First-principles data

r2SCAN+rVV10, against HSE06's band edges run on Bi₂Mg₅Te₂ [P4₂/nmc, #137], Hᵢ finished: defect donor level below the conduction band edge = 0.94 eV, acceptor ionisation energy (E_A − E_V) = 0.27 eV, ionisation energy of the defect's deepest level with respect to the closer band edge = 0.27 eV, formation energy of H_i⁺ at the VBM = 1.24 eV
DFT (LDA) run on LaNi5 [P6/mmm], (21-30) surface finished: γ_surf = 2.19 J m-2
DFT-r2SCAN run on Ni₂PdTa [P2₁/m, #11] finished: formation energy per atom = -0.33 eV per atom
DFT-r2SCAN run on As₂CaSn [I4̄2d, #122] finished: net magnetic moment μ = 0.00 μ_B/atom
the study of a defect (r2SCAN, against HSE06's band edges) run on Al₂I₃P [I4̄2d, #122], Te(I) finished: mid-gap defect formation energy in the most favourable chemical-potential limit = 0.61 eV
DFT-r2SCAN run on Li₅NbO₅ [C2/m, #12] finished: net magnetic moment μ = 0.00 μ_B/atom
DFT-HSE06 run on NaLi5MgTe4 [P21/m] finished: theoretical electronic band gap = 3.17 eV
DFT-r2SCAN run on CdHg₂S₄Zn [P2, #3], neutral V(Zn), Zn-rich finished: defect formation energy = 3.79 eV
DFT-r2SCAN run on V7S13 [P-3] finished: V/N = 18.1 A^3/atom
DFT-PBEsol run on BiCs₃S₄ [Pnma, #62] finished: formation energy per atom = -0.86 eV per atom
r2SCAN+U run on WO3 [P-421m] finished: theoretical electronic band gap = 2.58 eV [lab value: WO3 (phase not stated): band gap = 2.8 eV (indirect, approximate)]
DFT-r2SCAN run on RhZn [Pm-3m] finished: formation energy per atom = -0.43 eV per atom
DFT-r2SCAN run on Fe₂Mn₆V₇ [P2/m, #10], (100) surface plane finished: γ_surf = 2.26 J m-2
DFT-r2SCAN run on Co₃Ti₂Zr [P4/mmm, #123] finished: theoretical electronic band gap = 0.00 eV
DFT-r2SCAN run on Co₁₃Ni₃ [Amm2, #38] finished: net magnetic moment μ = 1.59 μ_B/atom
r2SCAN+rVV10 run on BiF₅In₂O₂ [Cmc2₁, #36] finished: net magnetic moment μ = 0.00 μ_B/atom
r2SCAN+rVV10 run on Ga₂MgS₄ [Pnma, #62] finished: static relative permittivity ε_r screening a point charge = 12.0
r2SCAN+U+rVV10 run on β-O₄SnW, (211) surface plane finished: γ_surf = 0.45 J m-2
r2SCANh run on Rb11Hg(COS)(OCN)11 [P1] finished: density = 3.04 g/cm^3, formation energy ΔE_cp relative to the most competing phases = 95 meV/atom
DFT-r2SCAN run on Li4YbMg4 [I4/mmm] finished: V/N = 23.0 A^3/atom
DFT-HSE06 run on Cd₂₃PtSe₂₄ [C2/m, #12], no spin finished: formation energy per atom = -0.59 eV per atom
r2SCAN+rVV10 run on AlGe₂O₈V [Cmmm, #65] finished: shear modulus = 139 GPa, modulus of elasticity in tension = 351 GPa
DFT-r2SCAN run on In₂Ni₄O₁₂RhRu [R3, #146] finished: maximum magnetic moment on an individual atom = 1.51 Bohr magnetons, energy change from FM to the most stable non-FM ordering = -66 meV per magnetic atom
DFT-r2SCAN run on MgTi6Ru7 [R-3], (8-3-52) surface finished: electron work function = 3.85 eV
DFT-r2SCAN run on O₇Rb₂SrTa₂ [I4/mmm, #139] finished: bulk modulus = 97 GPa
DFT-r2SCAN run on CrMgO₄V [Imma, #74] finished: V/N = 10.4 A^3/atom
r2SCAN+rVV10 run on HgIn₂Se₄ [I4̄, #82] finished: density = 6.20 g/cm^3, formation energy ΔE_cp relative to the most competing phases = -22 meV/atom, cohesive energy per atom = 2.98 eV per atom [lab value: density = 6.3 g/cm³ (defect chalcopyrite)]
DFT-r2SCAN run on NiO₈Rh₃ [P2, #3] finished: V/N = 9.9 A^3/atom
r2SCAN+rVV10 run on Ag2HgSnSeS3 [Cm] finished: net magnetic moment μ = 0.00 μ_B/atom
DFT-r2SCAN run on ScMo3 [P4/nmm] finished: net magnetic moment μ = 0.00 μ_B/atom
DFT-r2SCAN run on FeIr₂Ti [Fm3̄m, #225], neutral V(Fe), Fe-rich finished: defect formation energy = 0.38 eV
DFT-r2SCAN run on C₁₉Ca₄V₉ [Cmmm, #65] finished: V/N = 11.2 A^3/atom